Calculated properties

According to DFT-r2SCAN, chalcopyrite zinc tin arsenide (I-42d) has a lattice constant a of 5.864 Å, a lattice constant c of 11.77 Å, a density of 5.481 g/cm³, a mean distance to the nearest neighbour of 2.505 Å and a shortest distance between two atoms of 2.466 Å. In experiments on it, a = 5.852 Å and the density is 5.53 g/cm³ (298 K, pycnometry).

According to DFT-PBEsol, substitutional O on the F site in H4PF (P63mc) (sublattice concentration 1/6) has a lattice constant a of 5.769 Å, a lattice constant c of 9.295 Å, a mean distance from the doped site to its nearest neighbour of 0.981 Å and a change in volume per atom of 0.865 %.

At the DFT-r2SCAN level, substitutional Zn on the Hg site (next to 3 S and 1 Te) in Hg3S2Te (P3m1) (sublattice concentration 1/12) shows a lattice constant a of 4.302 Å, a lattice constant c of 10.64 Å, a mean distance from the doped site to its 4 nearest neighbours of 2.482 Å and a change in volume per atom of -2.124 %.

At the DFT-PBEsol level, Cu2NiSn (P21/m) shows a lattice constant a of 4.581 Å, a lattice constant b of 4.288 Å, a lattice constant c of 5.409 Å, a density of 9.518 g/cm³, a mean distance to the nearest neighbour of 2.558 Å and a β of the conventional cell of 90.53 °.

According to DFT-PBE, substitutional N on the O site in ordered BaZr0.5Ti0.5O3 (Fm-3m) (16.7% N doping) has a lattice constant a of 8.319 Å, a mean distance from the doped site to its 2 nearest neighbours of 2.126 Å and a change in volume per atom of 2.115 %.

According to DFT-PBEsol, Fe3InC (Pm-3m) has a lattice constant a of 3.809 Å, a density of 8.844 g/cm³, a mean distance to the nearest neighbour of 2.062 Å and a mean distance from In to its 12 nearest neighbours of 2.693 Å.

At the DFT-PBEsol level, CdHgZnTe3 (P1) shows a lattice constant a of 7.755 Å, a lattice constant b of 7.767 Å and a lattice constant c of 7.787 Å.

According to DFT-PBE, substitutional S on the N site in willemite-II silicon nitride (sublattice concentration 1/16) has a lattice constant a of 6.590 Å, a mean distance from the doped site to its 3 nearest neighbours of 2.153 Å and a change in volume per atom of 4.774 %.

At the PBE+D3(BJ) level, substitutional I on the Se site (site 2 of 3) in ordered W0.5Mo0.5S0.5Se1.5 (P3m1) (sublattice concentration 1/12) shows a lattice constant a of 3.252 Å, a lattice constant c of 12.71 Å, a mean distance from the doped site to its 3 nearest neighbours of 2.779 Å and a change in volume per atom of 1.276 %.

At the DFT-PBEsol level, GeCu2O4 (Fddd) shows a lattice constant a of 7.849 Å, a lattice constant b of 7.850 Å and a lattice constant c of 9.950 Å.

According to r2SCAN+D3(BJ), zirconium trichloride (ZrCl3) (P63/mcm) has a lattice constant a of 6.343 Å and a lattice constant c of 6.009 Å. Experimentally, it has a = 6.36 Å (β-TiCl3 type, X-ray diffraction).

At the PBE+D3(BJ) level, substitutional I on the Te site (site 1 of 3) in ordered NbWSe2.5Te1.5 (P3m1) (sublattice concentration 1/9) shows a lattice constant a of 3.427 Å, a lattice constant c of 25.94 Å, a mean distance from the doped site to its 3 nearest neighbours of 2.763 Å and a change in volume per atom of -0.326 %.

According to r2SCAN+D3(BJ), substitutional Nb on the Hf site (site 2 of 2) in Hf2ZrS3Se3 (P3m1) (12.5% Nb doping) has a lattice constant a of 3.683 Å, a lattice constant c of 18.06 Å, a mean distance from the doped site to its 6 nearest neighbours of 2.572 Å and a change in volume per atom of -0.867 %.

At the DFT (LDA) level, substitutional S on the N site (site 3 of 8) in ordered Ge1.5Si1.5N4 (Pm) (sublattice concentration 1/16) shows a lattice constant a of 7.900 Å, a lattice constant b of 2.973 Å, a lattice constant c of 7.662 Å, a mean distance from the doped site to its 3 nearest neighbours of 2.322 Å and a change in volume per atom of 0.548 %.

According to DFT-PBE, ordered KSnAs0.5Sb0.5 (P3m1) has a lattice constant a of 4.330 Å, a lattice constant c of 13.05 Å, a density of 4.013 g/cm³, a mean distance to the nearest neighbour of 3.060 Å and a shortest distance between two atoms of 2.810 Å.

At the r2SCAN+D3(BJ) level, antimony tribromide (SbBr3) (R-3) shows a lattice constant a of 7.174 Å, a lattice constant c of 19.16 Å, a density of 4.218 g/cm³, a mean distance to the nearest neighbour of 2.621 Å and a mean spacing of the layers of 6.385 Å. Measurements on SbBr3 (phase not stated) find a density of 4.3 g/cm³ (298 K).

At the PBE+D3(BJ) level, TiSn2Se6 (R-3) shows a lattice constant a of 6.587 Å and a lattice constant c of 17.24 Å.

At the DFT-PBE level, RuNi2AgAl4 (R-3m) shows a lattice constant a of 4.224 Å and a lattice constant c of 21.04 Å.

At the DFT-PBEsol level, ordered In0.4Ga0.2Al0.4N (Imm2) shows a lattice constant a of 3.265 Å, a lattice constant b of 16.59 Å, a lattice constant c of 4.597 Å, a density of 5.649 g/cm³, a mean distance to the nearest neighbour of 1.948 Å and a mean distance from In to its 4 nearest neighbours of 2.130 Å.

At the DFT-PBEsol level, ordered In0.5Ga0.5Te (R-3m) shows a lattice constant a of 4.239 Å and a lattice constant c of 20.54 Å.

According to DFT-r2SCAN, substitutional Se on the Te site (next to 2 Y) in Ba2YInTe5 (P21) (sublattice concentration 1/20) has a lattice constant a of 4.547 Å, a lattice constant b of 14.28 Å, a lattice constant c of 10.47 Å, a mean distance from the doped site to its 2 nearest neighbours of 2.862 Å and a change in volume per atom of -0.977 %.

According to DFT-PBEsol, C substituting for N in GaN (Cmc21) (under -1.5% of biaxial strain in the (11-20) plane, 25% C) has a lattice constant a of 3.244 Å, a lattice constant b of 5.430 Å, a lattice constant c of 5.108 Å, a mean distance from the doped site to its 4 nearest neighbours of 1.952 Å and a change in volume per atom of 0.864 %.

According to DFT-r2SCAN, substitutional Bi on the Ge site in Si2CGe (P3m1) (sublattice concentration 1/9) has a lattice constant a of 3.478 Å, a lattice constant c of 5.942 Å, a mean distance from the doped site to its 4 nearest neighbours of 2.534 Å and a change in volume per atom of 2.418 %.

At the DFT-PBE level, ordered In0.5Ga0.25Al0.25P (R3m) shows a lattice constant a of 4.051 Å and a lattice constant c of 39.78 Å.